First-principles data

Mg2TiSiO6 (R3), -2% uniaxial strain along [1-100] by DFT (PBE) => mean electron effective mass 2.20 electron masses
monoclinic SnGeSiS6 (Cc, monoclinic), (001) plane strained biaxially by -2% by DFT (PBE) => mean electron effective mass 0.54 electron masses
trigonal ordered Hg0.5Zn0.5Se (P3m1, trigonal) by mBJ => mean electron effective mass 0.11 electron masses
monoclinic ordered Ba0.5Sr0.5TiO3 (Cm, monoclinic), +4.5% shear deformation between [100] and [010] by optB86b-vdW => mean electron effective mass 0.65 electron masses